At the r²SCAN level, the (10-10) surface plane of rhombohedral bismuth niobium oxide (Bi6NbO12) [R-3] (remark: perhaps lowered by a distortion) shows a surface energy of 0.28 J/m2. At the r²SCAN level, the (110) Suzuki-type Li6MgBr8 surface [Fm-3m] shows a surface energy of 0.25 J/m2. According to r²SCAN, the (131) monoclinic Li2ZrO3 surface has a surface energy of 0.98 J/m2. According to r²SCAN, the (01-12) surface plane of rhombohedral GdNi3 intermetallic [R-3m] has a surface energy of 1.77 J/m2.